Calculated properties

harmonic transition-state theory on optB88-vdW//rev-vdW-DF2 run on CHCHNH2* → CHCHNH* + H* on Co/Si-terminated CoSi2(110) (remark: the same calculation in rev-vdW-DF2 missed its lab check on barriers) finished: log10 of the forward rate constant in s⁻¹ (200 °C) = 5.2, log10 of the forward rate constant in s⁻¹ (300 °C) = 6.7, log10 of the forward rate constant in s⁻¹ (400 °C) = 7.8, log10 of the backward rate constant in s⁻¹ (300 °C, per site at unit coverages) = 1.5
r2SCAN+rVV10 run on fluorinated MgO(111), with 13.1 F per nm², top Mg atom (originally bonded to 3 O and 3 F) carrying 1 Cl (the surface has 1 F fewer), cell area 1.22 nm² finished: Bader charge of the Mg atom = 1.75 e, outward displacement of the Mg atom = 0.02 Å, length of the Mg atom's shortest bond to the surface = 1.97 Å, number of the Mg atom's remaining bonds to the surface = 5
r²SCAN run on a-In–Ga–Zn–O with cation ratio In:Ga:Zn = 3:1:2, In atom (bonded to 4 O and 1 H; to 5 O without the defect; 2.16 Å from the defect) at an O vacancy holding one H (charge -1; as H on metal; the missing O was bonded to 3 In; nearest metals In at 1.9 Å, In at 2.2 Å, In at 2.2 Å, Zn at 3.5 Å and Zn at 3.5 Å) (remark: not checked against measurements; a learned potential made the glass; it may ionize in a larger cell; metals trap two of the electrons, and in HSE06 such forms are almost never as stable as charge +1; includes a lasting rearrangement of the glass; without the cell's charged background, about 0.2 eV higher per unit of positive charge; with the core hole its sign may differ) finished: initial-state In 1s binding-energy shift (relative to its element's mean in the defect-free film) = 0.70 eV, initial-state In 1s binding-energy shift (relative to the same atom without the defect) = 0.53 eV
harmonic transition-state theory on optB88-vdW//rev-vdW-DF2 run on splitting of chemisorbed SiHCH3 into adsorbed SiCH3 and a hydrogen adatom on Si-terminated Mo5Si3(110) (remark: the same calculation in rev-vdW-DF2 missed its lab check on barriers) finished: log10 of the forward rate constant in s⁻¹ (200 °C) = 9.7, log10 of the forward rate constant in s⁻¹ (300 °C) = 10.2, log10 of the forward rate constant in s⁻¹ (400 °C) = 10.6, log10 of the backward rate constant in s⁻¹ (300 °C, per site at unit coverages) = 7.0